Nb5V7O30 (P2, monoclinic); r2SCAN+rVV10; E_f -2.7 eV per atom
AlCrO3 (R3c); HSE06; E_f -2.7 eV per atom
Ni5AlP (P4/mmm, tetragonal); LDA; E_f -0.6 eV per atom
Nb6AlBi (P4/mmm, tetragonal); r2SCAN; E_f -0.1 eV per atom
CaBe15Se16 (P-3m1, trigonal); HSE06; E_f -0.5 eV per atom
Ca5TeSe4 (R-3m); r2SCAN+rVV10; E_f -2.2 eV per atom
V3S4 (P63/m, hexagonal); r2SCAN; E_f -1.3 eV per atom
CaIrGe2 (Cmcm, orthorhombic); rev-vdW-DF2; E_f -0.6 eV per atom